Formula; Symmetry; Functional; Density of states N(E) averaged over approximately EF ± 0.4 eV [states/eV per atom]; TaRu₃Si₂–TaPd₃Si₂ mixing energy (P4/mmm endmembers as reference) [meV atom⁻¹]
Ru₃Pd₃Ta₂Si₄; I4/mmm; r²SCAN+D3(BJ)-ATM; 0.613; 49.40